| Formula | Symmetry | Theory | Total magnetic moment per atom [μB/atom] |
|---|---|---|---|
| Y4ZrRuRhN | #9 | r2SCAN | 0.00 |